{"compound": "tetragonal RuCu2Al4", "space_group": "I4/mmm, No. 139", "method": "MACE-MPA-0 (machine-learned potential)", "formation energy [eV/atom]": -0.3}
{"compound": "orthorhombic NbZr3CN3", "space_group": "Pmm2, No. 25", "method": "PET-OMat-S (machine-learned potential)", "formation energy [eV/atom]": -1.4}
{"compound": "MoSi", "space_group": "P213", "method": "r²SCAN", "formation energy [eV/atom]": -0.3}
{"compound": "hexagonal LiCdAs", "space_group": "P63mc, No. 186", "method": "GGA-PBEsol", "formation energy [eV/atom]": -0.4}
{"compound": "ZnCdHg2SeTe3", "space_group": "Pmm2", "method": "r²SCAN-L", "formation energy [eV/atom]": -0.3}
{"compound": "cubic TiCo4Pt", "space_group": "F-43m, No. 216", "method": "SCAN+rVV10", "remark": "doubtful", "formation energy [eV/atom]": -0.4}
{"compound": "tetragonal FeRhSi2", "space_group": "P4/mmm, No. 123", "method": "GGA-PBEsol", "formation energy [eV/atom]": -0.6}
{"compound": "tetragonal BaCaSn", "space_group": "P4/nmm, No. 129", "method": "r²SCAN", "formation energy [eV/atom]": -0.8}